First-principles data

formula & case & theory & remark & result \\
\hline
gaseous WHCl4⁻ & triplet, anion of: tetrachlorohydridotungsten & ωB97X-D3(BJ) & - & zero-point vibrational energy 0.305 eV; lowest vibrational frequency in the harmonic approximation 52 cm-1; highest harmonic frequency 2114 cm-1 \\
gaseous BMe2Cl⁻ & doublet, anion of: chlorodimethylborane & ωB97X-D3(BJ) & the ion is at best metastable & zero-point vibrational energy 2.084 eV \\
gaseous Ta(NEtMe)2 & name: bis(ethylmethylamido)tantalum & ωB97X-D3(BJ) & - & zero-point vibrational energy 6.026 eV \\
gaseous SiHMeCl⁺ & singlet, cation of: chlorohydrido(methyl)silicon & ωB97X-D3(BJ) & - & zero-point vibrational energy 1.265 eV; lowest vibrational frequency in the harmonic approximation 47 cm-1; highest harmonic frequency 3178 cm-1 \\
gaseous CoHCl2⁺ & quartet, rearranged, cation of: dichlorohydridocobalt & ωB97X-D3(BJ) & - & zero-point vibrational energy 0.270 eV \\
gaseous AlMe2Cl & name: chlorodimethylaluminium (DMAC) & ωB97X-D3(BJ) & - & zero-point vibrational energy 1.985 eV \\
gaseous HfF2(NMe2)⁻ & singlet, anion of: (dimethylamido)difluorohafnium & ωB97X-D3(BJ) & - & zero-point vibrational energy 2.285 eV \\
gaseous Cu(NH2)2⁺ & singlet, rearranged, cation of: diamidocopper & ωB97X-D3(BJ) & - & zero-point vibrational energy 1.551 eV; lowest vibrational frequency in the harmonic approximation 177 cm-1; highest harmonic frequency 3612 cm-1 \\
gaseous disilazane & - & ωB97X-D3(BJ) & - & zero-point vibrational energy 1.819 eV \\
gaseous Rh(NH2)3 & name: triamidorhodium & ωB97X-D3(BJ) & - & zero-point vibrational energy 2.124 eV \\
gaseous TaO⁻ & triplet, anion of: tantalum monoxide & ωB97X-D3(BJ) & - & zero-point vibrational energy 0.059 eV; ω_e 952 cm-1 \\
gaseous PCl2(SH)⁻ & doublet, anion of: dichloro(sulfanyl)phosphine & ωB97X-D3(BJ) & - & zero-point vibrational energy 0.328 eV; lowest vibrational frequency in the harmonic approximation 89 cm-1; highest harmonic frequency 2744 cm-1 \\
gaseous MnCl(CO)⁺ & sextet, cation of: carbonylchloromanganese & ωB97X-D3(BJ) & - & zero-point vibrational energy 0.230 eV; lowest vibrational frequency in the harmonic approximation 40 cm-1; highest harmonic frequency 2370 cm-1 \\
gaseous SbMe2 & name: dimethylantimony & ωB97X-D3(BJ) & - & zero-point vibrational energy 1.964 eV \\
gaseous Ru(N2)⁺ & quartet, cation of: (dinitrogen)ruthenium & ωB97X-D3(BJ) & - & zero-point vibrational energy 0.198 eV \\
gaseous ClNO2 & name: nitryl chloride & ωB97X-D3(BJ) & - & zero-point vibrational energy 0.347 eV \\
gaseous ZnFCl⁻ & doublet, anion of: chlorofluorozinc & ωB97X-D3(BJ) & - & zero-point vibrational energy 0.055 eV \\
gaseous nPrSH⁺ & doublet, cation of: 1-propanethiol & ωB97X-D3(BJ) & - & zero-point vibrational energy 2.805 eV \\
gaseous SnCl2(NHMe2)⁻ & doublet, anion of: dichloro(dimethylamine)tin & ωB97X-D3(BJ) & - & zero-point vibrational energy 2.637 eV \\
gaseous SF6⁻ & doublet, anion of: sulfur hexafluoride & ωB97X-D3(BJ) & - & zero-point vibrational energy 0.373 eV; lowest vibrational frequency in the harmonic approximation 116 cm-1; highest harmonic frequency 743 cm-1 \\
gaseous GaMe(NMe2) & name: (dimethylamido)(methyl)gallium & ωB97X-D3(BJ) & - & zero-point vibrational energy 3.204 eV \\
gaseous SiF(OH) & name: fluoro(hydroxo)silicon & ωB97X-D3(BJ) & - & zero-point vibrational energy 0.446 eV \\
gaseous NF⁺ & doublet, cation of: nitrogen monofluoride & ωB97X-D3(BJ) & - & zero-point vibrational energy 0.102 eV; ω_e 1653 cm-1 \\
gaseous OF⁺ & triplet, cation of: oxygen monofluoride & ωB97X-D3(BJ) & - & zero-point vibrational energy 0.092 eV; ω_e 1480 cm-1 \\